Simulation summary

Formula & Space group & Case & Method & Remark & Surface energy [J/m²] & lab value \\
\hline
Pt5Cd4In8(071) surface & Amm2 & - & r2SCAN & - & 0.8 & - \\
CrThS3 & Pnma & (201) surface & r2SCAN+rVV10 & - & 1.0 & - \\
ZrTiCrMn3(11-22) surface & P63mc & - & r2SCAN & - & 1.9 & - \\
ZrFe2Co6Al3(132) surface & Immm & - & r2SCAN & - & 2.3 & - \\
FeCoB(011) surface & Fmmm & - & PBEsol & - & 3.1 & - \\
Mn5PdPt4 & P4/m & (101) surface & r2SCAN & - & 2.1 & - \\
Ni2In-type SrF2(0001) surface & - & - & r2SCAN & perhaps lowered by a distortion & 0.4 & SrF2 (fluorite, Fm-3m): surface energy 0.356 J/m² (controlled cleavage) \\
MgAs2O6(10-11) surface & P-31m & - & r2SCAN+rVV10 & - & 1.2 & - \\
low-cristobalite AlPO4 & C2221 & (110) surface & r2SCAN & - & 0.9 & - \\
Eu2LuS3(10-12) surface & P-3m1 & - & r2SCAN & - & 0.6 & - \\
ScGa2AlO6(2-1-13) surface & R3 & - & r2SCAN & - & 1.6 & - \\
Na3MoN3(11-1) surface & C2/m & - & r2SCAN & - & 0.5 & - \\
CaPb3OSe3 & P4/mmm & (100) surface & r2SCAN+rVV10 & perhaps lowered by a distortion & 0.2 & - \\
Tl2BeSnTe4 & I-42m & (100) surface & r2SCAN+rVV10 & - & 0.3 & - \\
Zn5Fe5GaGeS16(100) surface & P1 & - & r2SCAN & may be polar & 0.5 & - \\
LaTh3Co8 & P-4m2 & (112) surface & r2SCAN & - & 1.4 & - \\
Ta2WSi(001) surface & P42/nbc & - & r2SCAN & - & 2.9 & - \\
Sm3S4(332) surface & I-43d & - & r2SCAN & - & 0.7 & - \\
Ti2CrCoAs2 & P21/m & (110) surface & r2SCAN+rVV10 & - & 2.0 & - \\
Ca2Y2MnFeZr2O12 & Cc & (221) surface & r2SCAN & may be polar & 1.3 & - \\
Fe2NiPt(103) surface & P4/mmm & - & r2SCAN & perhaps lowered by a distortion & 2.2 & - \\
Na2NiCoO4(10-1) surface & P2/c & - & r2SCAN & - & 0.8 & - \\
AgFeF5(10-2) surface & C2/c & - & r2SCAN+U & - & 0.5 & - \\
MnSnO4 & P21/c & (11-1) surface & r2SCAN+U & - & 1.2 & - \\